Computed values

## P interstitial in a-Ru70Ta30, inserted into the largest voids, then relaxed, average over sites
RPBE on r²SCAN geometries results
remark: not checked against measurements; a learned potential made the glass
formation energy in the P-rich limit (bulk P reference): -1.49 eV
solution energy at the saddle point of the lowest-barrier hop, relative to bulk P: -0.42 eV

## VN (#187), F in an interstitial position (F_i), lowest-energy site, F coordinated by 3 V and 6 N, relative to gas-phase F2
RPBE on rescaled r²SCAN geometries results
remark: not checked against measurements
solution energy without ZPE correction: 2.49 eV
energy of solution corrected for zero-point vibrations using r2SCAN frequencies: 2.59 eV

## RuSi (#221), substitutional Na on the Ru site (Na_Ru)
r2SCAN meta-GGA results
remark: not checked against measurements
solution energy of Na relative to bulk Na and bulk Ru: 4.23 eV

## borosilicate glass with 4 B per 15 Si and one extra Ni atom, q = -1, midgap Fermi level, mean over the most stable site in each supercell
PBEsol on r²SCAN geometries results
remark: not checked against measurements; the glass is a bond-switching model
formation energy in the Ni-rich limit (bulk Ni reference): 4.58 eV
E_sol (ref. free Ni atom): -0.88 eV